crystal	case	theory	remark	IR intensity per cell with the field normal to the surface [km/mol]
α-cristobalite SiO2(101) with 4.9 single silanols per nm²	band of the bend of OH bonded to Si (mixed with the Si-O stretch of OH bonded to Si; motion of the slab's own bonds; 3 modes per cell) at the reacting site after the step O-H* + HfI4 → O-HfI3* + HI, 1.6 nm² cell	DFT-PBEsol	not checked against measurements; the product may have lower forms; less sure, as it couples to atoms that were held	140